Simulation summary

- amorphous SiO₂ surface bearing 4.1 OH groups per nm², reaction O-[C5H13O2Si]* + Hf(MeCp)2Me(OMe) → O-Hf(MeCp)2(OMe)* + [C5H13O2Si]Me (Hf(MeCp)2Me(OMe) = methoxo(methyl)bis(methylcyclopentadienyl)hafnium) at a full inhibitor layer of trimethoxy(propyl)silane (bound by Si(nPr)(OMe)3 + H* → SiC5H13O2* + CH4O; 2.8 per nm²), 1.45 nm² slab cell, gas phase at 10 Pa: transition-state theory on ωB97M-V//r2SCAN+rVV10 (remark: not checked against measurements; from a constrained structure, not a true saddle; one patch of a glass that a learned potential made; the slab has a lower form; with estimated vibrations) Arrhenius activation energy of the reaction from the adsorbed state at 250 °C 3.69 eV, log10 of the rate constant from the adsorbed state in s⁻¹ at 250 °C -24.4, log10 γ (γ = reaction probability per collision) at 250 °C -36.3
- NH₂/NH-terminated amorphous Si₃N₄ (4.3 NH₂/nm², 4.3 NH/nm²), reaction N-H* + IiPr → N* and (IiPr·H)* (IiPr = 1,3-diisopropylimidazol-2-ylidene), 2.33 nm² slab cell, gas phase at 10 Pa: transition-state theory on rev-vdW-DF2//r2SCAN+rVV10 (remark: this method missed its lab check on sticking probabilities; its edge-sharing tetrahedra may be unusually reactive; one patch of a glass that a learned potential made; the slab has a lower form) Arrhenius activation energy of the reaction from the adsorbed state at 250 °C 0.40 eV, log10 of the rate constant from the adsorbed state in s⁻¹ at 250 °C 8.5, lg(k_rev/s⁻¹), T = 250 °C 12.0, log10 of the one-way (forward) rate per site in s⁻¹ at 250 °C, with no reverse reaction 3.8